Computed values

According to DFT (LDA), a two-dimensional crystal of alpha-tin monoxide (2 layers) has an energy of cleavage of 0.49 J/m^2.
At the MACE-MPA-0+D3(BJ) (machine-learned potential) level, a two-dimensional crystal of 3R-MoSSe (2 layers) shows an energy of cleavage of 0.58 J/m^2.